Calculated properties

Sillén X1 phase BaBiO2Br; HSEsol; heat of formation -2.0 eV per atom
Cu1 F4 K1 in Cmc21; r²SCAN; heat of formation -2.2 eV per atom
BiNbO4 in Pnc2; r²SCAN; heat of formation -2.3 eV per atom
Ni2 Te1 in P4/nmm; PBE; heat of formation -0.1 eV per atom
KAcTi2O6 in R3m; r2SCAN+rVV10; heat of formation -3.4 eV per atom
Br6 K2 Mn1 in Fm-3m; r2SCAN+rVV10; heat of formation -1.4 eV per atom
FeOCl·H2O in P21; r2SCAN+rVV10; heat of formation -1.2 eV per atom
Chevrel phase LiMo6Se8 in R-3; r²SCAN; heat of formation -0.7 eV per atom
Ti3Fe4Pd2Ga3 in P-3m1; r²SCAN; heat of formation -0.4 eV per atom
Hf3 N1 Pt1 in P4/nmm; r²SCAN; heat of formation -1.2 eV per atom
Tl6TeO12 in R-3; r²SCAN; heat of formation -0.9 eV per atom
Cs2 Te6 Th1 U1 in Fm-3m; r2SCAN+rVV10; heat of formation -1.1 eV per atom
Sr2CuO3 in Immm; r2SCAN+rVV10; heat of formation -2.4 eV per atom
antimony sesquioxide in I41cd; r2SCAN+rVV10; heat of formation -1.3 eV per atom [experiment: Sb2O3 (phase not stated): formation enthalpy = -163 kcal/mol (calorimetry)]
YCo2Ge2 in I4/mmm; r²SCAN; heat of formation -0.6 eV per atom
Ag2 Cs1 F5 in P-1; r²SCAN; heat of formation -1.8 eV per atom
O6 Ta3 V1 in P1; PBE; heat of formation -2.4 eV per atom
Ta2CoB2 in P4/mbm, no spin; PBE; heat of formation -0.6 eV per atom
thallium sesquichloride in R-3; r2SCAN+rVV10; heat of formation -1.1 eV per atom
Ag2 Ba1 S4 Sn1 in I-42m; HSE06; heat of formation -0.9 eV per atom
Ba1 Fe3 In1 O7 in P312; r²SCAN; heat of formation -2.0 eV per atom
B5 Mg2 Mo1 in Amm2, treated as non-magnetic; r²SCAN; heat of formation 0.0 eV per atom
Cr4 O12 Ti3 Y1 in R-3; r2SCAN+U; heat of formation -2.8 eV per atom
Ge1 O6 Si1 Ti1 in Cc; HSE06; heat of formation -2.6 eV per atom
B3 Ru4 W3 in P63mc; r²SCAN; heat of formation -0.2 eV per atom
I1 Lu1 Mo1 O7 in P-1; r2SCAN+D4; heat of formation -2.0 eV per atom
F6 Mo1 Tl1 in C2/m; r2SCAN+U; heat of formation -2.5 eV per atom
As1 F3 Li6 in P-3; r²SCAN; heat of formation -2.1 eV per atom
Bi2 Pb2 Te5 in P3m1; r2SCAN+rVV10; heat of formation -0.3 eV per atom [experiment: Bi2 Pb2 Te5 (P-3m1): formation enthalpy = -225 kJ/mol]
Mg1 O3 V2 in Immm; r2SCAN+U; heat of formation -2.4 eV per atom
Ac1 As1 Te1 in Pnma; PBE; heat of formation -1.3 eV per atom
Co1 Ir1 Os1 in Ama2; r²SCAN; heat of formation 0.1 eV per atom